DFT results

* monoclinic Ba2Ag5BiS6 in C2/m: BEEF-vdW CBM effective mass 0.62 m_e
* trigonal CsKHfF6 in P312: MS-PBEl CBM effective mass 0.63 m_e
* hexagonal Ba2Mg2Sb2O in P6_3/mmc: r2SCAN CBM effective mass 0.31 m_e
* rhombohedral BaGe2I6 in R-3m: rVV10 CBM effective mass 0.32 m_e
* rhombohedral La6IrO12 in R-3: vdW-DF-cx (remark: doubtful) CBM effective mass 2.96 m_e
* monoclinic indium selenide iodide in C2/m: LDA (remark: doubtful: it relaxed to a cell whose proportions differ from the given one's by over 8%) CBM effective mass 0.14 m_e
* AgAl3As2Se2 in P-4m2: N12-SX CBM effective mass 0.17 m_e
* monoclinic Sn2Ge2S3Se in Cm: r2SCAN (remark: doubtful: it relaxed to a cell whose proportions differ from the given one's by over 8%) CBM effective mass 0.23 m_e
* tetragonal Zr2N2O in I4/mmm: WC (remark: doubtful) CBM effective mass 0.32 m_e
* monoclinic CdHg3SSe3 in Pm: HISS CBM effective mass 0.06 m_e
* monoclinic Mn2CdHgS3Se in Pm: EV93 (remark: not the ground state) CBM effective mass 0.13 m_e
* monoclinic In2ZrF6 in C2/m: SCAN+rVV10 CBM effective mass 2.17 m_e